First-principles data

CdSnTe2 in P4/mmm by LDA => density of states within about 0.2 eV of the Fermi level 0.243 states/eV per atom, mean Fermi velocity 6.382 10⁵ m/s
Ta7Mo in R-3m by PBEsol (remark: without LO-TO splitting) => top optical phonon 193 cm⁻¹
orthorhombic ScNbZr2Ti4As4 in No. 38 by HSE06 => computed band gap 0.0 eV
tetragonal In3GaAs3P in No. 123 by PBEsol => energy of formation 0.0 eV per atom